Within r2SCAN+rVV10, rhombohedral Sr2PdGa in R3m, no. 160 is found to have a layer exfoliation energy of 38.7 meV/Å², an E_exfoliation of 163 meV/atom, a single-layer electronic density of states at the Fermi energy of 0.72 per eV per atom, a monolayer work function of 2.83 eV and a net moment μ_net of the free-standing layer of 0.37 μB per formula unit.
Al-site Mg in 4H-AlN (2a site (0, 0, 0), most favorable growth conditions for the defect) was studied in r2SCAN with HSE06 band edges (remark: further charges may be stable), where its formation energy (charge 0, Fermi level at VBM) equals 2.26 eV and its formation energy (charge -1, Fermi level at VBM) equals 3.43 eV.
Within r2SCAN+rVV10 with HSE06 band edges, a vacant B site in orthorhombic BPS4 in I222, no. 23 is found to have a ZPL position for electron capture by a center of charge 0 of 2.35 eV, a Franck–Condon shift for electron capture at charge 0 of 1.35 eV, an average phonon energy ⟨ħω⟩ for electron trapping at a defect of charge 0 of 26 meV, a HR factor S, lower limit (e⁻ capture, charge state 0) of 52.8, a classical NMP barrier (e⁻ capture, initial charge state 0) of 0.18 eV and a luminescence band maximum for radiative capture of an electron by the defect with charge 0 of 0.99 eV.
A (11-23) slab of rhombohedral Ca2Hf7O16 in R-3, no. 148 (terminated by 5 O, with 3 O beneath) was studied in r²SCAN, where its surface energy γ equals 1.03 J/m^2.
Within r²SCAN, a (111) slab of tetragonal FeGa3 in P42/mnm, no. 136 (terminated by 2 Ga, with Fe beneath) is found to have an electron work function of 4.50 eV.
Ag and Al on each other's sites in LaAgAl in Pnma (charge: 0) was studied in r²SCAN, where its site-exchange energy for two neighboring atoms equals -0.13 eV.
Zn migration by the interstitial mechanism in Zn2GeSiN4 in I-4 (charge: 2, path: the easiest) was studied in HSE06 on a learned potential's paths, where its migration energy equals 0.73 eV.
Antisite Te on the In sublattice in chalcopyrite AgInTe2 was studied in r2SCAN+rVV10 with HSE06 band edges, where its (+/0) defect level above the top of the valence band equals 0.35 eV, its (+/0) defect level below the bottom of the conduction band equals 0.64 eV, its (0/-) defect level above the top of the valence band equals 0.64 eV and its (0/-) defect level below the bottom of the conduction band equals 0.35 eV.